Calculated properties

Sc2TiRh5B2 (P4/mbm), lanthanum-on-scandium substitution, 1/8 substitution by MACE-MPA-0 (machine-learned potential) => substitution energy 1.58 eV
CdZn2Te3 (C2221), B substituting for Zn (site 2 of 2), 1 in 8 by SevenNet-0 (machine-learned potential) => substitution energy 2.34 eV
Ga8P3As3Sb2 (Amm2), cadmium-on-gallium substitution (next to 4 As), 1/16 substitution by HSE06 (remark: doubtful: it includes the strain energy of another functional's geometry) => substitution energy 1.10 eV
Sc2Hf3N4 (P-3m1), bismuth-on-hafnium substitution (3-fold site), 1/12 substitution by r2SCAN+SOC (remark: doubtful: it includes the strain energy of another functional's geometry) => substitution energy 3.13 eV
Mn5Si3-type Zr5Si3 (P63/mcm), manganese-on-silicon substitution, 1/12 substitution by r2SCAN => substitution energy 2.82 eV
Hg2SSe (I-42d), bismuth-on-selenium substitution, 1/10 substitution by r2SCAN => substitution energy 1.80 eV
Pd6NiAu2Sn6 (P3m1), In substituting for Sn (site 4 of 6), 1 in 18 by TM (remark: doubtful: it includes the strain energy of another functional's geometry) => substitution energy 0.04 eV
Cu2AlTeSe2 (Cm), phosphorus-on-tellurium substitution, 1/6 substitution by MACE-MPA-0 (machine-learned potential) => substitution energy 0.60 eV